We ran HSE06@PBE on Ga₃Al₂BN₆ in Cm (under 6 GPa) and found that its theoretical minimum direct energy gap is 4.602 eV.
When an ultrathin sheet of SrSnO₂ is calculated with r2SCAN+rVV10, the theoretical minimum direct energy gap is 1.404 eV.